crystal	symmetry	theory	remark	formation energy from the elements [eV atom⁻¹]
tetragonal Mg$_{3}$PtZn$_{2}$	P4/mmm	LDA	doubtful: it includes the strain energy of another functional's geometry	-0.3
tetragonal AgCuCdSiTe$_{4}$	I-4	r²SCAN	-	-0.2
monoclinic BaSrTiTe$_{4}$	P2$_{1}$/m	optB88-vdW	-	-1.3
hexagonal Hf$_{3}$Co$_{2}$In$_{3}$	P-62m	HSE	-	-0.2